DFT results

crystal & symmetry & system & functional & remark & result \\
\hline
one Ag atom on free-standing monolayer h-BN with a single B vacancy, at 4% biaxial tension & - & - & RPBE on r²SCAN+rVV10 geometries & the same calculation in r2SCAN+rVV10 missed its lab check & −ΔE$_{ads}$ at the most stable site, relative to the free atom 3.04 eV; E$_{TS}$ − E$_{free}$ atom for penetration through the sheet -1.55 eV; energy at the most stable site relative to an adatom on the pristine sheet -3.24 eV; energy relative to an adatom on the pristine sheet at the transition state for passing through -1.75 eV \\
clean TiN(100) surface & - & ordered monolayer of the amine C12H27N (R-NH2 → RNH2*, R = dodecyl), 3.2 molecules/nm², 2 per cell & rev-vdW-DF2 & this kind of calculation missed its lab check & monolayer thickness (top atom of the uncoated surface to top atom of the molecules, excluding H) 10.4 Å \\
Ti-doped polar orthorhombic HfO$_2$ (Pca2₁) with Ti on 6.25% of cation sites & - & (111) epitaxial film, biaxial strain of +3%, alloy modelled by one Hf$_{30}$Ti$_2$O$_{64}$ SQS, spatially uniform switching by oxygen transit through the metal planes, via Pbcm & r²SCAN+rVV10 & - & mean anion displacement relative to the cations 0.831 Å; mean effective charge of an anion over its switching displacement -2.04 e \\
NiAl & Pm$\bar{3}$m, cubic & equitriaxial tensile stress state & DFT (r2SCAN) & past the first instability in r2SCAN & frequency of the softest non-translational phonon mode in a small supercell under 10% mean linear strain (negative values denote imaginary modes) -0.61 THz; frequency of the softest non-translational phonon mode in a small supercell under 12% mean linear strain (negative values denote imaginary modes) -1.76 THz \\
amorphous mixed oxide of indium, gallium and zinc in the atomic proportions 1:1:2 & - & Zn atom (bonded to 4 O; 3.59 Å from the defect) at an O vacancy holding two H (charge +2; as one H on metal and a hydroxyl; the missing O was bonded to 2 In and 2 Zn; nearest metals In at 2.0 Å, Zn at 2.5 Å, In at 2.8 Å, Zn at 3.1 Å and Zn at 3.5 Å) & HSE06 on r²SCAN geometries & such values missed their lab check; a learned potential made the glass & ⁶⁷Zn NMR quadrupolar coupling parameter C_Q 21.2 MHz \\
gaseous MoCp(OMe)⁻ & - & doublet, anion of: (cyclopentadienyl)(methoxo)molybdenum & ωB97X-D3(BJ) & - & ZPE 3.359 eV \\
isolated system of one neutral sodium atom and one neutral cadmium atom & - & energies in the center-of-mass system, collision at zero impact parameter, lowest state found & scalar-relativistic PBE0 & not checked against measurements & minimum interatomic separation R$_{min}$ in a collision at 1 eV 2.267 Å; minimum interatomic separation R$_{min}$ in a collision at 3 eV 1.937 Å; minimum interatomic separation R$_{min}$ in a collision at 10 eV 1.564 Å; minimum interatomic separation R$_{min}$ in a collision at 30 eV 1.270 Å; minimum interatomic separation R$_{min}$ in a collision at 100 eV 0.990 Å; minimum interatomic separation R$_{min}$ in a collision at 300 eV 0.735 Å \\
F interstitial in 2:2:1 (In:Ga:Zn) amorphous In-Ga-Zn oxide & - & fluoride site at q = -1, F–In bond lengths 2.16, 2.19 and 2.62 Å, E$_F$ at the CBM, referenced to ½F$_2$ & HSE06 (relaxed in HSE06) & a learned potential made the glass; not checked against measurements; one site in one model & energy of formation for charge state -1 -3.62 eV \\
chlorine-terminated m-HfO$_2$($\bar{1}$11) with a Cl surface density of 9.2 nm⁻² & - & reaction Hf(THF)* + 4 Cl* → Hf vacancy + HfCl4(THF)(g) at a top Hf atom (originally bonded to 4 O and 3 Cl), 1.31 nm² slab cell & HSE06-D3(BJ)//r²SCAN+rVV10 & not checked against measurements; includes the strain of a crowded layer; may include a rearrangement of the surface & etch product desorption energy 2.17 eV \\
amorphous In-Ga-Zn oxide (In:Ga:Zn = 10:1:1) & - & In atom (bonded to 5 O at 2.11 to 2.23 Å), defect-free, quenched sample 1 & LAK on r²SCAN geometries & such values missed their lab check, which had only other elements; a learned potential made the glass & ¹¹⁵In C_Q 177 MHz \\
a shorted capacitor of polar (Pca21) ZrO2 (001) between V(110) electrodes & - & 8 cation planes thick, bcc V strained to fit the film, abrupt single-domain model, polarization counted from cubic fluorite & r²SCAN+rVV10 & the same calculation in HSE06 missed its lab check; a band edge is near the Fermi level in r2SCAN+rVV10, so carriers may spill into the film & Schottky barrier for electrons Φ$_{Bn}$ (P away from the contact) 0.90 eV; electron Schottky barrier height with polarization pointing toward the interface 0.25 eV; hole Schottky barrier height with polarization pointing away from the interface 3.52 eV; depth of the valence-band maximum below the electrode Fermi level (P toward the interface) 4.17 eV \\
amorphous Si2N2O & - & one H2O molecule, at one cell's lowest site, centred 3.14 Å from the nearest atom of the undisturbed glass, closest contact H to N 2.48 Å & rev-vdW-DF2 on r²SCAN+rVV10 geometries & not checked against measurements; a learned potential made the glass; for the intact gas, which may also react with the glass & incorporation energy E$_{inc}$ (free-gas reference, negative means bound) -0.58 eV \\
initially clean Al(110) after adsorption of 2.2 F atoms per nm² & - & reaction 1/2 F2(g) → F(surface), 0.90 nm² slab cell & r²SCAN+rVV10 & this method missed its lab check & average ΔE of reaction over the coverage range from zero to the present coverage -4.54 eV; interval-averaged reaction energy (coverage from 1.1/nm² to the current coverage) -4.52 eV \\
isolated system of one neutral manganese atom and one neutral cadmium atom & - & lowest-energy state found, separate α and β spatial orbitals & scalar-relativistic r²SCAN & - & number of unpaired electrons (n$_α$ − n$_β$) at r = 0.8 Å 3; number of unpaired electrons (n$_α$ − n$_β$) at r = 0.9 Å 3; number of unpaired electrons (n$_α$ − n$_β$) at r = 1 Å 3; number of unpaired electrons (n$_α$ − n$_β$) at r = 1.1 Å 3; number of unpaired electrons (n$_α$ − n$_β$) at r = 1.2 Å 3; number of unpaired electrons (n$_α$ − n$_β$) at r = 1.3 Å 5 \\
a-Si$_3$N$_4$ with 4.3 NH$_2$/nm² and 4.3 NH/nm² & - & Ge2H6 adsorbed, in-plane cell area 1.16 nm², pressure of the gas 10 Pa & transition-state theory on HSE06-D3(BJ)//r²SCAN+rVV10 & not checked against measurements; one patch of a glass that a learned potential made; the slab has a lower form & log10 of the equilibrium fractional coverage of the molecular (non-dissociated) precursor state at 250 °C, ignoring its reactions -6.5 \\
process C$_2$HF$_5$(g) + e⁻ → C$_2$F$_5$(g) + H⁺(g) + 2e⁻ & - & parent molecule: pentafluoroethane & CCSD(T)//ωB97X-D3(BJ) & - & thermochemical threshold at 0 K 18.01 eV \\